First-principles data

According to GGA-PBE, Ni₃Sn₂Sb₂ in C2/m, monoclinic (-1.5% uniaxial strain parallel to [001]) has a density of electronic states g(E) within roughly 0.2 eV on either side of the Fermi level of 0.400 states/eV per atom.
According to GGA-PBEsol, NiTi₂S₂Se₂ in Cm, monoclinic (ε = -3% along [100], all other strain components zero) has a density of electronic states g(E) within roughly 0.2 eV on either side of the Fermi level of 0.370 states/eV per atom, an elastic strain energy of 8.644 meV/atom and an axial stress under uniaxial loading (tensile positive) of -5.616 GPa.
According to GGA-PBEsol, MnFe₃Pt₂Pd₂ in Pmmm, orthorhombic (+2.4% uniaxial strain parallel to [100]) has a density of electronic states g(E) within roughly 0.2 eV on either side of the Fermi level of 1.180 states/eV per atom, an electron spin polarization in an energy window around EF of -37.06 % and a largest on-site spin moment of 3.114 Bohr magnetons.
According to GGA-PBE, WTiSi2 in Pmm2 (+2% biaxial strain in the (001) plane, other dimensions held) has a density of electronic states g(E) within roughly 0.2 eV on either side of the Fermi level of 0.416 states/eV per atom and a Fermi velocity averaged over the Fermi surface of 5.874 10⁵ m/s.